DFT results

At the HSE level, a F–vacancy defect pair (F_O–V_Mg) in MgO (magnesium oxide) (charge +2, spin 3/2, about C2v symmetry, nucleus: F with 5 Mg at 2.09 to 2.18 Å, part of the defect, 3.05 Å from the atom with the most spin) (remark: HSE06, which gave the structure, may spread the hole too far; in a test radical the isotropic part was over 25% off the all-electron value) shows a principal fluorine-19 hyperfine coupling closest to zero of -3.24 MHz, a middle-magnitude ¹⁹F HFC tensor principal component of -4.31 MHz, a largest-magnitude principal value of the ¹⁹F hyperfine tensor of -7.67 MHz and a core-polarisation correction to a_iso(¹⁹F) of -0.69 MHz.
At the HSE level, F on N's site next to Zn on Ga's site in wurtzite GaN (space group P63mc) (charge 0, spin 1/2, about C1 symmetry, nucleus: F with 2 Ga at 1.98 to 1.99 Å and 1 Zn at 2.20 Å, part of the defect, 2.64 Å from the atom with the most spin) (remark: this charge is never the stable one; in a test radical the isotropic part was over 25% off the all-electron value) shows a principal fluorine-19 hyperfine coupling closest to zero of 1248 MHz, a middle-magnitude ¹⁹F HFC tensor principal component of 1253 MHz, a largest-magnitude principal value of the ¹⁹F hyperfine tensor of 1519 MHz and a core-polarisation correction to a_iso(¹⁹F) of -30.7 MHz.